Calculated properties

formula  symmetry  system  method  remark  result
Al(C2H5)2(CH3) adsorbate on Al3Ti(110), Al-terminated  -  -  r2SCAN+rVV10//rev-vdW-DF2  the same calculation in rev-vdW-DF2 missed its lab check; some starts fell apart, so it may be short-lived  adsorption energy (negative values indicate binding) -1.26 eV; formation energy relative to Al(s), CH4(g) and H2(g) 2.72 eV
monoclinic HfO2(010) between TiN(001) electrodes with 7.5 more O per nm²  -  O vacancy (2.1 Å into the monoclinic HfO2(010) from the electrode's outer plane; nearest its centre are O at 1.6 Å, O at 2.0 Å and Hf at 2.1 Å) in a stack  PBEsol on r2SCAN geometries  atoms' shifts narrowly missed their lab check; one small model of the interface; includes a wider rearrangement of the stack  defect-induced N 1s core-level binding-energy shift without final-state effects, for an individual atom 2.6 Å from the defect centre 0.07 eV; defect-induced Hf 4f core-level binding-energy shift without final-state effects, for an individual atom 2.6 Å from the defect centre -0.03 eV; defect-induced Ti 2p core-level binding-energy shift without final-state effects, for an individual atom 3.0 Å from the defect centre 0.13 eV; defect-induced O 1s core-level binding-energy shift without final-state effects, for an individual atom 3.0 Å from the defect centre 0.05 eV; defect-induced O 1s core-level binding-energy shift without final-state effects, for an individual atom 3.2 Å from the defect centre -0.04 eV; defect-induced N 1s core-level binding-energy shift without final-state effects, for an individual atom 3.3 Å from the defect centre -0.02 eV
gas-phase ion-pair formation e⁻ + Te(NMe2)2 → Te(NMe2)⁺ + NMe2⁻ + e⁻  -  -  B2GP-PLYP-D3(BJ)//ωB97X-D3(BJ)  not checked against measurements  thermochemical threshold at 0 K 8.69 eV
unsupported (001) nanosheet comprising 6 cationic layers of m-HfO2 (P21/c)  -  2×1 cell, bare, doped with 2 La for Hf and 1 O vacancy per 53 Å² cell, dopants in the outermost cation layer  PBEsol on r2SCAN+rVV10 geometries  the same calculation in r2SCAN+rVV10 missed its lab check; includes a lasting rearrangement of the host; the doped film is only metastable with the dopants in the middle  energy change on moving La from the middle of the film to the given site (negative if favorable) -1.847 eV per La
nitrogen substituting for oxygen in amorphous gallium zinc oxide with Ga:Zn = 5:1  -  O site originally coordinated by two Ga (1.81, 1.84 Å) and one Zn (2.08 Å), Fermi level at the CBM, referenced to ½N2 and ½O2  DD-PBE0  a learned potential made the glass; not checked against measurements, and a related check on crystals missed; one site in one model  E^f (q = +1) 7.13 eV; E^f (q = -1) 2.73 eV
amorphous SiO2 surface with an OH density of 4.1 nm⁻²  -  reaction [C2H3O2]* + Hf(MeCp)2Me(OMe) → Me* + [C2H3O2]Hf(MeCp)2(OMe) (Hf(MeCp)2Me(OMe) = methoxo(methyl)bis(methylcyclopentadienyl)hafnium) at a full inhibitor layer of acetic acid (bound by AcOH + OH* → C2H3O2* + H2O; 3.4 per nm²), less one molecule per cell,, 10 Pa gas pressure, 1.45 nm² cell  transition-state theory on rev-vdW-DF2//r2SCAN+rVV10  not checked against measurements; an unconfirmed saddle; one patch of a glass that a learned potential made; the separated products may be too high; the slab has a lower form; with estimated vibrations  log10 of the net rate per site in s⁻¹ at 150 °C, ignoring competing reactions -16.2; log10 of the net rate per site in s⁻¹ at 250 °C, ignoring competing reactions -13.5; log10 of the net rate per site in s⁻¹ at 350 °C, ignoring competing reactions -11.6
isolated Mo adatom on Ta(110) whose top layer contains Pb at a fraction of 1/4  -  -  r2SCAN+rVV10  this method missed its lab check on metal adatoms; the added element's arrangement is assumed; one such structure, met by chance  E_ads relative to the isolated atom, incorporated or surface-restructured configuration -5.829 eV
amorphous RuO2 film on Ru(0001) bearing 3.8 OH/nm² (model of the native oxide on Ru)  -  MoCl5 adsorbed on a full inhibitor layer of acetic acid (bound by AcOH + OH* → C2H3O2* + H2O; 3.8 per nm²), 1.57 nm² surface unit cell  transition-state theory on optB88-vdW//r2SCAN+rVV10  not checked against measurements; its electronic state is in doubt; one patch of a glass that a learned potential made; with estimated vibrations  activation energy for molecular desorption from the Arrhenius equation at 400 °C 1.32 eV; log10(k_des/s⁻¹) for molecular desorption at 250 °C 6.3; log10(k_des/s⁻¹) for molecular desorption at 400 °C 9.2; log10(k_des/s⁻¹) for molecular desorption at 550 °C 10.9
TiO2(101) (anatase, clean surface)  -  Hf atom (in C6H18HfN3; bonded to 3 N, and to 3 O of the surface) of the adsorbed product of the step Hf(NMe2)4 → Hf(NMe2)3* + NMe2*, θ = 0.86 nm⁻²  HSE06 ΔSCF on r2SCAN+rVV10 geometries  its lab check passed, but had no case like this; its calibration, in a metal, may not carry over; the product may have lower forms; less sure for a transition metal in a compound  Hf 4f7/2 BE (vs. E_vac of the adsorbate-free surface, one-point calibration to experiment) 21.78 eV
aqueous equilibrium [B(OH)4]⁻ + H3PO4 ⇌ [B(HPO4)(OH)2]⁻ + 2 H2O  -  ligand, in any protonation state: phosphate  ωB97M-V/SMD//B3LYP-D4 with 12 explicit outer waters plus a DLPNO-CCSD(T) correction found without them  not checked against measurements, and ωB97M-V/SMD's mean absolute error on binding constants is 1.8 log units  log10 equilibrium constant (25 °C) 6.5
an adlayer of NH3 on Pt(111)  -  1.29 nm² cell  rev-vdW-DF2  -  mean adsorption energy (per adsorbate, negative for favorable adsorption) at a surface density of 0.8 nm⁻² -1.19 eV; mean adsorption energy (per adsorbate, negative for favorable adsorption) at a surface density of 3.1 nm⁻² -0.94 eV; mean adsorption energy (per adsorbate, negative for favorable adsorption) at a surface density of 4.7 nm⁻² -0.73 eV
amorphous oxide of In and Ga in the atomic ratio 1:1  -  Ga atom (bonded to 6 O at 1.93 to 2.08 Å), undefected host, quenched structure no. 1  r²SCAN  such values missed their lab check; a learned potential made the glass  ⁷¹Ga quadrupolar coupling constant C_Q -13.9 MHz; EFG asymmetry parameter η 0.81
amorphous In-Ga-Zn oxide (In:Ga:Zn = 1:2:1)  -  O atom (bonded to 1 In and 3 Ga; 2.83 Å from the defect) at an O vacancy holding one H (charge +1; as H on metal; the missing O was bonded to 1 In and 2 Ga; nearest metals Ga at 1.8 Å, In at 1.9 Å, Ga at 2.2 Å, Ga at 3.6 Å and Ga at 3.7 Å)  r²SCAN  such values missed their lab check; a learned potential made the glass; includes a lasting rearrangement of the glass; the sign means little, as η is near 1  NQCC C_Q for ¹⁷O 4.21 MHz; EFG asymmetry parameter η 0.96
Ti(HCl)(NH)Cl2* formation from Ti(NH2)Cl3* on N/Ti-terminated TiN(100)  -  -  harmonic transition-state theory on rev-vdW-DF2  this method missed its lab check on barriers  log10 kf(200 °C) in s⁻¹ -12.7; log10 kf(300 °C) in s⁻¹ -7.8; log10 kf(400 °C) in s⁻¹ -4.3; log10(k_−1/s⁻¹), reverse step, T = 300 °C 11.1
complexation of aqueous [Si(OH)4] by C6H8O7 to form [Si(C6H6O7)(OH)2(H2O)] with loss of H2O  -  ligand, in any protonation state: citrate  PBE0-D3(BJ)/SMD//B3LYP-D4 with no outer waters  not checked against measurements, and ωB97M-V/SMD's mean absolute error on binding constants is 8.1 log units  log10 equilibrium constant (25 °C) -3.1
amorphous Ta2O5 surface with an OH density of 4.7 nm⁻²  -  reaction O-H* + RuCpEt(CO)2 → O-Ru(C5H5)(CO)2* + C2H6 (RuCpEt(CO)2 = dicarbonyl(cyclopentadienyl)(ethyl)ruthenium), 1.27 nm² surface unit cell  r2SCAN+rVV10  one patch of a glass that a learned potential made; the slab has a lower form  length of the new Ru-O bond in the product 2.11 Å
amorphous In-Ga-Zn oxide (In:Ga:Zn = 1:1:2)  -  O atom (bonded to 1 In, 1 Ga and 2 Zn; 2.74 Å from the defect) at an O vacancy holding one H (charge +1; as H on metal; the missing O was bonded to 2 Ga and 1 Zn; nearest metals Ga at 1.7 Å, Ga at 1.9 Å, Zn at 2.0 Å, In at 3.2 Å and Zn at 3.4 Å)  r²SCAN  such values missed their lab check; a learned potential made the glass  NQCC C_Q for ¹⁷O -2.73 MHz; EFG asymmetry parameter η 0.78
β-Si3N4(0001) with 6.0 OH and 6.0 NH per nm²  -  surface O atom (bonded to H and Si; accepting an H bond from N, donating an H bond to N; level with the surface's top heavy atom; one of 9 alike)  r2SCAN+rVV10  the surface is metastable, as it has a lower form  O–H bond length 0.97 Å; O–Si bond length 1.63 Å; d(H···A) of the H-bond accepted from N 2.20 Å; hydrogen-bond distance from the donated H to the N acceptor 2.00 Å
WBr3 adsorbed on Si-terminated tetragonal WSi2(112)  -  -  optB88-vdW//rev-vdW-DF2  the same calculation in rev-vdW-DF2 missed its lab check  adsorption energy (negative values indicate binding) -5.46 eV; formation energy relative to W(s), HBr(g) and H2(g) -3.94 eV
BN  F-43m  interstitial Mo, in the growth that favours it most, with chemical potentials relative to the elements of 0 eV for Mo  r2SCAN with HSE06 band edges  a lower state may be missing; an unsure finite-size correction; not checked against measurements  defect formation energy of the +4 charge state for EF at the valence band edge 12.14 eV; defect formation energy of the +3 charge state for EF at the valence band edge 12.04 eV; defect formation energy of the +2 charge state for EF at the valence band edge 13.71 eV
SiH4 precursor or reactant on an unpassivated monoclinic HfO2(-111) surface  -  adsorbed as the whole molecule, 0.76 per square nanometre  RPBE-D3//r2SCAN+rVV10  not checked against measurements; at best metastable, as a reacted form is lower in r2SCAN+rVV10  E_ads (negative for stable adsorption) -0.36 eV
cubic aluminum phosphide  -  C-for-P substitution (C_P), charge state -1, free-carrier scattering neglected  HSE06 (partly with r2SCAN force constants) + T-matrix and Boltzmann transport  the same calculation in r2SCAN missed its lab check on dopants that give free carriers; the defect's scattering is probably a little low  critical defect concentration for a 10% drop in κL at room temperature 1.7e+19 cm^-3; critical defect concentration for a 50% drop in κL at room temperature 3.1e+20 cm^-3
bare cobalt(0001)  -  reaction [C2H5O]* + Ru(EtCp)2 → EtCp* + [C2H5O]Ru(EtCp) (Ru(EtCp)2 = bis(ethylcyclopentadienyl)ruthenium) at a full inhibitor layer of ethanol (bound by EtOH → C2H5O* + ½ H2; 5.4 per nm²), 1.47 nm² surface unit cell  rev-vdW-DF2//r2SCAN+rVV10  not checked against measurements  final-state energy with products adsorbed, relative to reactants at infinite separation 2.13 eV; ΔE, separated reactants → separated products 2.62 eV
two-atom system of uncharged Fe and Cd in free space  -  lowest-energy spin-unrestricted solution found  scalar-relativistic MP2  unlike r2SCAN's  excess of α over β electrons at an interatomic distance of 1.2 Å 0.00; excess of α over β electrons at an interatomic distance of 1.5 Å 2